Simulation summary

Task: estimate the r2SCAN ΔSCF result for B on Ga's site next to O on As's site in zinc-blende GaAs in F-43m (charge +1, atom: Ga with 1 O at 1.99 Å and 3 As at 2.42 to 2.55 Å, 2.0 Å from the defect) (remark: such values missed their lab check, which had only other elements; one k-point can split like atoms by about 0.3 eV).
Answer: initial-state part of the Ga 2p shift (relative to the perfect crystal) 0.42 eV and final-state (screening) part of the Ga 2p shift (relative to the perfect crystal) 0.21 eV